We ran DFT-HSE06 on Nb3Ru4Ir [I4/mmm, tetragonal] and found that its formation enthalpy is -0.26 eV/atom.
When ScTaN2O [Fmm2, orthorhombic] is calculated with DFT-r2SCAN, the formation enthalpy is -1.98 eV/atom.
We ran DFT-PBEsol on BaCaNi2Ru2Ge4 [C222, orthorhombic] and found that its formation enthalpy is -0.49 eV/atom.
We ran WC on MgGa2SnO6 [R3, rhombohedral] and found that its formation enthalpy is -2.03 eV/atom.
We ran LAK on GaAl4N3As2 [R3m, rhombohedral] (remark: doubtful: it includes the strain energy of another functional's geometry) and found that its formation enthalpy is -0.74 eV/atom.
When Ca2ZnO2ClBr [I4mm, tetragonal] is calculated with vdW-DF-C09, the formation enthalpy is -2.54 eV/atom.
When NbMoN [P4/nmm, tetragonal] is calculated with DFT-r2SCAN, the formation enthalpy is -0.90 eV/atom.
We ran DFT-PBEsol on CrB-type YGe [Cmcm, orthorhombic] and found that its formation enthalpy is -0.98 eV/atom.